HSE06 hybrid DFT run on ZrCeSbO6 in P312 finished: magnetic moment per atom = 0.1 Bohr magnetons per atom